Within AM05, MoPt3 in Pm-3m (-0.75% (001) biaxial strain) is found to have a net moment of 0.3 μB/atom.
Within r²SCAN, Co3Ga in Pm-3m (+2% biaxial strain in the (001) plane, other dimensions held) is found to have a net moment of 1.2 μB/atom.
Hf2Ni4ZnGa in P-3m1 was studied in PET-OMat-S (machine-learned potential), where its energy of formation equals -0.5 eV/atom.
Within HSE06, Li2UTe3 in C2/m (remark: doubtful: it includes the strain energy of another functional's geometry) is found to have an energy of formation of -1.2 eV/atom.
Within r²SCAN, PtNi2Cd4 in R-3m is found to have a density of states within about 0.2 eV of the Fermi level of 0.407 states/eV per atom.
Within mBEEF, Ba4Bi2S in I4/mmm is found to have an energy of formation of -1.4 eV/atom.
Within r²SCAN, Ba3Mg3In2Ga in P-62m (+3% (11-20) biaxial strain) (remark: doubtful) is found to have an energy relative to the unstrained cell of 7.522 meV/atom.
Mo3Co2NiSi3 in P3m1 ([1-100] axis strained uniaxially by +2%) was studied in WC, where its density of states within about 0.2 eV of the Fermi level equals 0.587 states/eV per atom.
Within LDA, LaLuO3 in P3m1 is found to have a mean electron mass of 1.09 m_e.
AuAgPd2In2 in P3m1 was studied in PBEsol, where its density of states within about 0.2 eV of the Fermi level equals 0.383 states/eV per atom.
Within r²SCAN, NaLi2AcBi2 in P-3m1 is found to have a volume of 27 Å³/atom.
orthorhombic SiS2 in Ibam (-1.5% (010) biaxial strain) was studied in r2SCAN+D3(BJ), where its onset of strong absorption (10 per μm) equals 4.424 eV, its reflectance at 589 nm equals 14.50 %, its refractive index at 589 nm equals 2.230, its extinction coefficient at 589 nm equals 0.000, its refractive index at 193 nm equals 2.751 and its extinction coefficient at 193 nm equals 1.321.